Simulation summary

otherwise H-covered Si(001)-2×1, band of the Sb-H stretch of SbH2 bonded to Ge (2 modes per cell) at the reacting site after the step SbH3(g) → SbH2* + H* (at the two atoms of one dimer (bare Ge and bare Ge)), 2.4 nm² cell
functional: r2SCAN+rVV10
remark: the product may have lower forms
mean length of the stretching bonds: 1.721 Å
Cartesian force constant between the bond's two atoms (along the bond): 13.5 eV/Å²

gas-phase dissociative electron attachment e⁻ + Ir(thd)(CO)2 → Ir(CO)2⁻ + thd, thd: 2,2,6,6-tetramethyl-3,5-heptanedionato
functional: PBE0-D3(BJ)//ωB97X-D3(BJ)
remark: not checked against measurements
thermochemical threshold energy at 0 K: 2.60 eV

zinc-blende indium(III) arsenide, Ti_In center, charge state +1, free-carrier scattering neglected, defect concentration 1 × 10²⁰ cm⁻³
functional: HSE06 (partly with r2SCAN force constants) + T-matrix and Boltzmann transport
remark: the same calculation in r2SCAN missed its lab check on dopants that give free carriers; the defect's scattering is probably a little low
lattice thermal conductivity at 300 K (free paths limited by boundaries to 20 nm): 2.90 W/(m K)
lattice thermal conductivity at 300 K (free paths limited by boundaries to 100 nm): 5.94 W/(m K)
lattice thermal conductivity at 300 K (free paths limited by boundaries to 1000 nm): 11.3 W/(m K)

hydroxylated monoclinic HfO2(-111), with 2.3 terminal OH and 2.3 bridging OH per nm², reaction O-H* + Ti(OiPr)4 → O-Ti(OiPr)3* + iPrOH (first ligand exchange), 1.31 nm² cell
functional: ωB97M-V//r2SCAN+rVV10
remark: r2SCAN+rVV10 missed its lab check on barriers; includes a rearrangement after desorption
overall barrier (largest rise from any state to a later one, desorption included): 0.81 eV

orthorhombic V₂IrB₂ (space group Pnnm, no. 58), r²SCAN meta-GGA geometry, axes labelled b, a, c from longest to shortest
functional: r²SCAN
mean Fermi velocity: 3.27 ×10⁵ m/s

perovskite SrTiO₃ with 1 La and 1 Li both substituting for Sr per 4 formula units, clamped single-domain crystal at 0 K, lowest-energy atomic arrangement found, optimized at zero stress, space group Cm, referred to pseudocubic axes a ≤ b ≤ c
functional: LDA
remark: the same calculation in r2SCAN+rVV10 missed its lab check; the cell is polar, so this may be a frozen ferroelectric's response; omits the quantum motion that keeps real SrTiO3 non-polar
mean static permittivity: 55.8
static permittivity along a: 75.4
static permittivity along b: 52.7
static permittivity along c: 39.2

free pair of neutral argon and titanium atoms, lowest-energy spin-unrestricted solution found
functional: scalar-relativistic CCSD(T)
remark: unlike r2SCAN's
net number of unpaired spins (2.8 Å apart): 2
net number of unpaired spins (3 Å apart): 2

dissociation of adsorbed CF₂C(O)CHC(CF₃)O into adsorbed CF₂C(O)CHC(CF₂)O and F on Cu(111)
functional: harmonic transition-state theory on optB88-vdW//rev-vdW-DF2
remark: the same calculation in rev-vdW-DF2 missed its lab check on barriers
log10 of the forward rate constant in s⁻¹ (200 °C): 4.8
log10 of the forward rate constant in s⁻¹ (300 °C): 6.2
log10 of the forward rate constant in s⁻¹ (400 °C): 7.3
log10 of the backward rate constant in s⁻¹ (300 °C, per site at unit coverages): 8.1

1T-hafnium disulphide, C_S center
functional: DD-RSH-CAM
remark: a charge may not be stable
transition level above valence band (+2/+1): 0.87 eV
transition level below conduction band (+2/+1): 1.17 eV
transition level above valence band (+1/0): 0.92 eV
transition level below conduction band (+1/0): 1.13 eV

aqueous C10H8N2, singlet; ligand, in any protonation state: 2,2′-bipyridine
functional: B3LYP-D4/C-PCM with 12 explicit outer waters
mean number of hydrogen bonds donated to the outer waters: 0.0
mean number of hydrogen bonds accepted from the outer waters: 2

beta-trisilicon tetranitride (space group P6₃/m, no. 176), Mg_Si center, charge -1, spin 1/2, about Cs symmetry, nucleus: Si with 4 N at 1.73 to 1.74 Å, 3.34 Å from the atom with the most spin, mean of 4 alike
functional: HSE06
remark: the isotropic part lacks core polarization
principal ²⁹Si hyperfine value (smallest in size): 2.26 MHz
principal ²⁹Si hyperfine value (middle in size): 3.82 MHz
principal ²⁹Si hyperfine value (largest in size): 3.96 MHz

bixbyite indium sesquioxide (space group Ia3̄, no. 206), V_In center, charge 0, spin 1/2, on the In site with 6 O at a mean 2.19 Å, about C2 symmetry, nucleus: In with 5 O at 2.05 to 2.21 Å, 3.16 Å from the atom with the most spin, mean of 2 alike
functional: DD-PBE0 on HSE06 geometries
remark: the isotropic part lacks core polarization
isotropic ¹¹⁵In hyperfine coupling a: -7.11 MHz
axial ¹¹⁵In hyperfine coupling b (A∥ = a + 2b): 0.36 MHz

(CH₃)₃CNH on N/Ti-terminated TiN(100)
functional: rev-vdW-DF2
net Bader charge on the adsorbate: -0.53 e
work function change on adsorption (one adsorbate per 1.07 nm²): -0.06 eV
highest harmonic wavenumber of the adsorbate: 3374 cm-1

the Σ5 (001) twist grain boundary in CsCl-type NiAl
functional: RPBE
remark: not checked against measurements
work of separation: 3.17 J/m²

bond-breaking step that turns adsorbed NH₂ into adsorbed NH plus hydrogen adatom on Ni/Si-terminated NiSi(111)
functional: RPBE//rev-vdW-DF2
remark: not checked against measurements
reaction energy (each species adsorbed separately): -0.06 eV

2H-MoS₂:P (P63/mmc, [P] = 7.7×10²⁰ cm⁻³, 2.08% of S sites), layered crystal in bulk form, ordered neutral dopants, lattice vectors from the r2SCAN+rVV10-relaxed undoped crystal
functional: r2SCAN+rVV10
remark: not checked against measurements
mean linear lattice strain if the cell were freed: -0.169 %
lattice strain along c if the cell were freed: -0.870 %
lattice strain perpendicular to c if the cell were freed: 0.182 %
linear lattice strain per dopant density: -2.19 Å³
computed change in the band gap from the dopants' lattice strain alone: -0.050 eV